amorphous InGaZnO4 (cooled at 270 K/ps), O atom (bonded to 3 In and 1 Zn; 2.73 Å from the defect) at interstitial H (charge -1; as H on metal; nearest metals In at 1.8 Å, In at 1.9 Å, In at 2.6 Å, Zn at 3.2 Å and In at 3.6 Å); HSE06 on r2SCAN geometries (remark: such values missed their lab check; a learned potential made the glass; usually not the lowest form at this charge); C_Q(¹⁷O): -2.95 MHz